Task: estimate the r2SCAN+U result for SrMnTeO6 [P312].
Answer: density 5.01 g cm⁻³ and formation energy with respect to competing phases -72 meV per atom

Q: What does r2SCAN+rVV10 give for Sn3Se4 [R-3m]?
A: The density is 6.08 g cm⁻³, the formation energy with respect to competing phases is 38 meV per atom, the cohesive energy (E_coh) is 3.45 eV/atom and the electronic DOS g(E_F) is 0.33 per eV per atom.